Calculated properties

Compound & Symmetry & System & Theory & Remark & ¹¹⁵In nuclear quadrupole coupling constant [MHz] \\
\hline
bixbyite indium oxide & Ia-3 & (Si$_{\mathrm{In}}$ + O$_{\mathrm{i}}$) complex, charge +2, spin 1/2, on the In site with 6 O at a mean 2.19 Å, about C1 symmetry, nucleus: In with 6 O at 2.07 to 2.49 Å, 3.09 Å from the atom with the most spin & PBEsol on HSE06 geometries & the sign means little, as η is near 1 & -88.1 \\